First-principles data

Task: estimate the DFT-r2SCAN result for the Y$_{Zr}$–Nb$_{Zr}$ complex in m-zirconia (q = 0) (remark: such values missed their lab check).
Answer: O 1s initial-state CLS (binding-energy scale, perfect-crystal reference) of one atom at a distance of 0.6 Å from the defect centre 0.31 eV, oxygen 1s initial-state core-level shift (CLS) in binding energy with respect to the pristine crystal, for the one atom with the lower value among 2 inequivalent types 2.4 Å from the center of the defect -0.27 eV, O 1s BE shift vs. defect-free bulk in the initial-state approximation (single atom 2.4 Å from the defect centre, higher-valued of 2 environments at this distance) 0.29 eV, O 1s initial-state CLS (binding-energy scale, perfect-crystal reference) of one atom at a distance of 2.5 Å from the defect centre -0.28 eV, O 1s initial-state CLS (binding-energy scale, perfect-crystal reference) of one atom at a distance of 2.8 Å from the defect centre 0.62 eV and O 1s initial-state CLS (binding-energy scale, perfect-crystal reference) of one atom at a distance of 2.9 Å from the defect centre 0.06 eV

Q: What does r2SCAN+rVV10 give for the band of the skeletal bend at CH bonded to two C and Rh (mixed with the antisymmetric Rh-C stretch of CH bonded to two C and Rh; Rh-C stretch of CH bonded to two C and Rh; the 3rd highest in wavenumber of 3 such; one mode per cell) at the reacting site before the step C5H5* + H* → CpH (earlier: CpH dissociates at a bond to H) on Rh(111) (clean) (supercell cross-section 1.0 nm²) (remark: such values missed their lab check in r2SCAN+rVV10)?
A: The harm. freq. is 395 cm^-1 and the harmonic freq. (deuterated, H → D) is 379 cm^-1.

Q: What does RPBE on r2SCAN geometries give for B interstitial in a-ZrB$_{2}$ (relaxed from the largest voids, site-averaged) (remark: not checked against measurements; a learned potential made the glass)?
A: The incorporation energy with respect to bulk B is -0.31 eV.

Q: What does LAK on r2SCAN geometries give for an In atom (bonded to 5 O at 2.07 to 2.22 Å) in amorphous In-Ga mixed oxide with a molar In-to-Ga ratio of 1:1 (melt-quench model no. 5, without defects) (remark: such values missed their lab check, which had only other elements; a learned potential made the glass)?
A: The ¹¹⁵In C_Q is 181 MHz.

Task: estimate the G0W0@ωB97X-D3(BJ)//ωB97X-D3(BJ) result for gaseous ScPhCl2 (name: dichloro(phenyl)scandium) (remark: not checked against measurements).
Answer: binding energy of occupied level 1, counted from the highest, with levels of like energy grouped 9.7 eV, binding energy of occupied level 2, counted from the highest, with levels of like energy grouped 9.8 eV, binding energy of occupied level 3, counted from the highest, with levels of like energy grouped 9.9 eV, binding energy of occupied level 4, counted from the highest, with levels of like energy grouped 11.5 eV, binding energy of occupied level 5, counted from the highest, with levels of like energy grouped 11.7 eV and binding energy of occupied level 6, counted from the highest, with levels of like energy grouped 12.1 eV

Task: estimate the HSE06 on r2SCAN+rVV10 geometries result for layered hexagonal (held flat) AlN with Li on 16.7% of the cation sites and Ta on 16.7% of the cation sites (stress-free, one quasi-random Al32Li8Ta8N48 cell) (remark: this method missed its lab check).
Answer: computed E$_{gap}$ (counting any defect levels) 1.93 eV

Task: estimate the TASK on r2SCAN geometries result for cubic In$_{2}$O$_{3}$ (space group Ia-3) in which Sb replaces 3.12% of the In atoms (9.5×10²⁰ cm⁻³) (ordered neutral dopants, site CN = 6 (O neighbors), undoped-host lattice (r2SCAN), site sym. -3, w/o SOC) (remark: the same calculation in HSE06 missed its lab check; another form is close in energy, and other methods may prefer it).
Answer: optical effective mass of electrons m*$_{opt}$ 0.463 mₑ and unscreened free-carrier plasma energy 2.39 eV

Task: estimate the rev-vdW-DF2//r2SCAN+rVV10 result for atomic N adsorbed on amorphous Si2N2O with 1.7 NH2, 3.4 OH and 3.4 NH per nm² (at an adsorbate coverage of 0.85 per square nanometre) (remark: not checked against measurements; one small patch, and a learned potential made the glass; the surface is metastable, as it has a lower form; a bond of the surface opens).
Answer: electronic adsorption energy ΔE$_{ads}$, exothermic negative -3.01 eV and adsorption energy referenced to half a gas-phase N$_{2}$ molecule 2.14 eV

Q: What does RPBE//rev-vdW-DF2 give for Ti(cyclo[CCHCHCHCHCH])* dissociation on Si/Ti-terminated Ti$_{5}$Si$_{3}$(0001) (yielding Ti* + cyclo[CCHCHCHCHCH]*) (remark: the program warned about an electronic state; no saddle, and the path may rise further)?
A: The peak energy of the proposed reaction pathway with respect to the adsorbed reactant is 0.69 eV.

Q: What does PBEsol ΔSCF on r2SCAN+rVV10 geometries give for a C atom (in C6H18N3Sn; bonded to 3 H and N; one of 6 alike) of the adsorbed product of the step Si-H* + Sn(NMe2)4 → Si-Sn(NMe2)3* + HNMe2 on dimerized (100) surface of Si$_{0.5}$Ge$_{0.5}$ with (2×1) periodicity and one hydrogen atom adsorbed on each dimer atom (surface concentration Γ = 0.82 nm⁻²) (remark: its lab check passed, but had no case like this; one random arrangement of the alloy; the product may have lower forms)?
A: The C 1s binding energy (referenced to the vacuum level of the adsorbate-free surface, calibrated to one measured line) is 289.81 eV.

Task: estimate the binary-encounter-Bethe (BEB) theory on G0W0 levels//ωB97X-D3(BJ) result for gaseous Zn(SMe)2 (name: bis(methanethiolato)zinc) (remark: not checked against measurements).
Answer: k$_{iz}$ (Maxwellian, T$_{e}$ = 2 eV) 7.7e-16 m³/s, k$_{iz}$ (Maxwellian, T$_{e}$ = 3 eV) 5.3e-15 m³/s, k$_{iz}$ (Maxwellian, T$_{e}$ = 5 eV) 3e-14 m³/s and k$_{iz}$ (Maxwellian, T$_{e}$ = 10 eV) 1.4e-13 m³/s

Task: estimate the r2SCAN+rVV10 on rev-vdW-DF2 geometries result for an ordered monolayer of the phosphonic acid C10H6F17O3P (R-PO(OH)2 → RPO3* + H2, R = 1H,1H,2H,2H-perfluorodecyl) on unmodified gold (111) (remark: this kind of calculation missed its lab check; without the herringbone reconstruction).
Answer: coverage Γ of lowest E per molecule (tested at 2.29, 2.75 and 3.43) 2.75 molecules/nm²

Task: estimate the DFT-HSE06 result for the point defect Hg$_{C}$ in cubic diamond (carbon) (charge +1, spin 3/2, about Td symmetry, nucleus: C with 3 C at 1.49 Å and 1 Hg at 1.94 Å, with the most spin, mean of 4 alike).
Answer: principal ¹³C hyperfine coupling constant of smallest magnitude 1.14 MHz, intermediate-magnitude principal value of the ¹³C hyperfine tensor 1.14 MHz, ¹³C hyperfine tensor eigenvalue with the largest absolute value 51.3 MHz and part of the ¹³C hyperfine constant a$_{iso}$ due to core-electron spin polarization -21.0 MHz

Q: What does DFT-r2SCAN give for Mn substituting for Si at the coincidence NiSi$_{2}$–α-quartz interface (Si-terminated NiSi$_{2}$(111), O-terminated SiO$_{2}$(0001)) (area per solute 0.88 nm², supercell with 7:4 surface cells, rotation angle 19.1°, in-plane strains in SiO$_{2}$ of 2.4% and 2.4%) (remark: not checked against measurements; an idealized interface, with no sites tried inside the SiO2; the partner has distorted; the conductor would break within itself first; the bare oxygen-rich face may have a lower form)?
A: The E$_{seg}$^FS, substitutional solute from bulk NiSi$_{2}$ to the NiSi$_{2}$ fracture surface (negative = bound) is 0.01 eV.

Task: estimate the ωB97M-V//r2SCAN+rVV10 result for the reaction Hf* + 4 F* + 4 Sn(acac)2(g) → Hf vacancy + Hf(acac)4(g) + 4 SnF(acac)(g) at a top Hf atom (originally bonded to 6 F) on HfF$_{4}$(-111) (1.78 nm^2 surface supercell) (remark: r2SCAN+rVV10 missed its lab check on which materials etch).
Answer: overall energy of reaction per atom etched 1.92 eV

Q: What does a collision-limit estimate on r2SCAN-D4//PBE0-D3(BJ) give for the gas-phase reaction Zn(C5Me5)2 → Zn(C5Me5) + C5Me5 (remark: not checked against measurements)?
A: The upper limit of log10 k∞ (k∞ in s⁻¹) at 200 °C is -4.1, the upper limit of log10 k∞ (k∞ in s⁻¹) at 300 °C is 0.1 and the upper limit of log10 k∞ (k∞ in s⁻¹) at 400 °C is 3.0.

Q: What does DFT (LDA) give for 6-layer MoS$_{2}$ (stacking AbA, CaC, AbA, BcB, AbA, BcB) (registry given bottom first, anions in caps) (remark: not checked against measurements)?
A: The interlayer spacing between layers 1 and 2 from the bottom (nearest atomic planes) is 2.892 Å, the interlayer spacing between layers 2 and 3 from the bottom (nearest atomic planes) is 2.897 Å, the interlayer spacing between layers 3 and 4 from the bottom (nearest atomic planes) is 2.896 Å, the interlayer spacing between layers 4 and 5 from the bottom (nearest atomic planes) is 2.897 Å and the interlayer spacing between layers 5 and 6 from the bottom (nearest atomic planes) is 2.892 Å.

Task: estimate the r2SCAN+rVV10 result for rock salt GaN with Li on 12.5% of the cation sites and Hf on 25% of the cation sites (stress-free, one quasi-random Ga30Hf12Li6N48 cell) (remark: not checked against measurements).
Answer: cell parameter a 4.370 Å

Task: estimate the transition-state theory on RPBE with r2SCAN+rVV10's prefactor result for a single Pt adatom at a type-A step edge (square microfacet) of Ir(111) (remark: the same calculation in r2SCAN+rVV10 missed its lab check on barriers).
Answer: hopping rate per path for step descent at 25 °C 2.2e+07 s⁻¹, hopping rate per path for step descent at 100 °C 2.1e+08 s⁻¹, hopping rate per path for step descent at 250 °C 2.7e+09 s⁻¹ and hopping rate per path for step descent at 400 °C 1.1e+10 s⁻¹

Task: estimate the optB86b-vdW on r2SCAN geometries result for the point defect Hf$_{W}$ in tungsten disilicide (space group I4/mmm) (chemical potentials bounded by the elemental phases or spontaneous vacancy formation, competing compounds not considered) (remark: not checked against measurements; may not be converged with the cell's size).
Answer: heat of solution of bulk hafnium at the W-rich limit 0.28 eV and heat of solution of bulk hafnium at the Si-rich limit -0.64 eV

Task: estimate the DFT-HSE06 result for the Y$_{Ge}$–F$_{O}$ complex in quartz-type germanium dioxide (lowest-energy configuration for each charge state) (remark: the supercell may bias an open shell's anisotropy; not checked against measurements).
Answer: lowest principal elastic dipole moment at charge +1 and E$_{F}$ = E$_{v}$ (positive sign: defect expands the lattice) -2.7 eV, median eigenvalue of P$_{ij}$ for q = +1 and E$_{F}$ = E$_{v}$ (positive = lattice expansion) 3.2 eV and largest principal value of the elastic dipole tensor in charge state +1 with the Fermi level at the VBM (positive for lattice expansion) 8.5 eV

Q: What does HSE06 on r2SCAN geometries give for 4H-SiC (P63mc) with Zn on 1.56% of the Si sites (7.6×10²⁰ cm⁻³) (periodic array of neutral dopants, site beside 4 C (hexagonal), at the undoped r2SCAN lattice, site symmetry 3m, no spin-orbit coupling) (remark: not checked against measurements; another form is close in energy, and other methods may prefer it)?
A: The doped-to-pristine valence band velocity ratio with band folding removed, at the level reached by one hole per dopant is 0.89, the spectral weight retained by the unfolded valence band at the level one hole per dopant would reach is 69 %, the fraction of valence-band states on Zn at the Fermi energy set by one hole per dopant is 3.2 % and the pristine-crystal projected weight of the VB on the substituted atom at the level one hole per dopant would reach is 0.4 %.

Q: What does ωB97X-D3(BJ) give for the transition state of the gas-phase protolysis Nb((CH3)3CN)(N(CH3)2)3 + (CH3)2NNH2 → Nb(CH3N(CH3)NH)((CH3)3CN)(N(CH3)2)2 + HN(CH3)2 (singlet path)?
A: The incipient H–N bond distance is 1.39 Å and the Mayer bond order (MBO) of the H–N bond being formed is 0.35.

Q: What does PBEsol ΔSCF on r2SCAN+rVV10 geometries give for a C atom (in C2H6N; bonded to 3 H and N, and to Ta of the surface; one of 2 alike) of reacted SiMe2(NMe2)2 (split into C4H12NSi (on Ta) and C2H6N (on Ta)) on bare θ-TaN(0001), ending in Ta (surface concentration Γ = 1.12 nm⁻²) (remark: not checked against measurements; the surface is metastable, as it has a lower form; other products may be lower)?
A: The C 1s CLS (reference: C bonded to 3 H and N in gaseous BDMADMS, adsorbate-free surface WF added) is -0.10 eV.

Task: estimate the DFT-PBEsol result for randomly placed Cu atoms on Co sites in CoSi2 (space group Fm-3m) (12.1 per 100 lattice sites, or 36% of the Co sites).
Answer: g(E$_{F}$), electronic density of states per atom at the Fermi level 0.25 states/(eV atom)

Task: estimate the HSE06 on r2SCAN geometries result for an O atom (bonded to 3 In and 1 Zn; to 2 In and 2 Zn without the defect; 2.01 Å from the defect) at an O vacancy with one H 4.1 Å away (charge -1; as H on metal; the missing O was bonded to 2 In and 2 Zn; the metals nearest to the vacant site are Zn at 1.6 Å, In at 1.8 Å, In at 2.5 Å, In at 3.1 Å and Zn at 3.3 Å) in amorphous In-Zn mixed oxide with a molar In-to-Zn ratio of 1:1 (remark: such values missed their lab check; a learned potential made the glass; metals trap two of the electrons, and in HSE06 such forms are almost never as stable as charge +1).
Answer: ¹⁷O C_Q -0.88 MHz

Task: estimate the optB86b-vdW on r2SCAN geometries result for vacancy-assisted Bi migration in AlMo$_{3}$ (space group Pm-3n) (Mo-site substitutional–vacancy pair, vacancy also on the Mo site) (remark: the same calculation in r2SCAN missed its lab check; an upper bound).
Answer: activation energy for diffusion with a frozen-in vacancy concentration 1.95 eV

Task: estimate the r2SCAN+rVV10 result for a single Bi adatom at a close-packed step of fcc Co(100) (remark: this method missed its lab check on barriers).
Answer: upper-terrace surface diffusion activation energy, hop mechanism 0.519 eV, E$_{d}$ for hopping along the lower side of the step edge 0.212 eV, barrier for adatom descent by rolling over the step edge, from the upper-edge site 0.692 eV, Ehrlich–Schwöbel barrier via hopping (saddle-point energy at the step minus that on the terrace) 0.217 eV, E$_{a}$ for step descent by exchange (initial state at the upper step edge) 0.793 eV and Ehrlich–Schwoebel barrier for exchange (step-descent saddle energy minus terrace saddle energy) 0.318 eV

Task: estimate the DLPNO-CCSD(T)/CBS//B3LYP-D4 plus ωB97M-V/SMD solvation result for the cleavage of the In–P bond by aqueous OH⁻ in the In(OH)$_{2}$(H$_{2}$O)-PH$_{2}$ cluster model of InP (without additional explicit water molecules, etchant 1 mol L⁻¹, hydrolysis route) (remark: this method missed its lab check; the change with temperature is unreliable; the metal has fewer neighbors than in many solids, so may react far more easily than its film; the metal may hold too few waters; with so few waters the barrier may be far off; ωB97M-V's barriers on metals are below measured ones).
Answer: log10 of the Eyring rate constant per bond (s⁻¹) at 80 °C and 1 M etchant -2.8

Q: What does DD-PBE0 on HSE06 geometries give for the Ta$_{Hf}$–C$_{O}$ complex in HZO (space group Pc) (polar orthorhombic phase, Hf and Zr in alternate (001) planes, charge 0, spin 1/2, on the O site with 2 Hf and 1 Zr at a mean 2.11 Å, about C1 symmetry, nucleus: Ta with 1 C at 1.97 Å and 6 O at 2.04 to 2.26 Å, part of the defect, 1.97 Å from the atom with the most spin) (remark: transition-metal guests' couplings missed their lab check; this charge is never the stable one; much of the isotropic part may be the PAW potential's error; the PAW potential made test molecules' isotropic parts too large; the orbital term is left out, and may be large; the isotropic part lacks core polarization)?
A: The ¹⁸¹Ta isotropic hyperfine constant a is -87.9 MHz.

Q: What does rev-vdW-DF2 give for the reaction HI* + Cl* → HCl* + I* on Ru(0001) precovered with 5.9 Cl per nm² (1.02 nm² cell) (remark: the barrier may be too low, as DFT didn't follow the whole path; DFT didn't follow the whole path)?
A: The length of the breaking I-H bond in the transition state is 1.69 Å, the forming H-Cl bond distance at the TS is 2.11 Å, the magnitude of the imaginary frequency at the transition state in the rigid-slab approximation is 10 cm^-1, the net atomic Bader charges summed over the adsorbate in the transition state is -0.26 e and the ZPE correction to E$_{a}$,fwd is -0.01 eV.

Task: estimate the RPBE ΔSCF on r2SCAN+rVV10 geometries result for a surface Pd atom (bonded to 9 Pd, and to Cl of the adsorbate; 0.1 Å above the adsorbate-free surface's top heavy atom; one of 7 alike) beside the adsorbed product of the step MoCl5 → MoCl4* + Cl* on bare Pd(111) (coverage 0.95 per nm²) (remark: its lab check passed, but had no case like this; may be in another magnetic state; the product may have lower forms).
Answer: binding energy of the Pd 3d5/2 photoemission line (zero at the Fermi level, calibrated using one measured line) 334.93 eV and Pd 3d5/2 relative binding energy (substrate line set to zero) -0.15 eV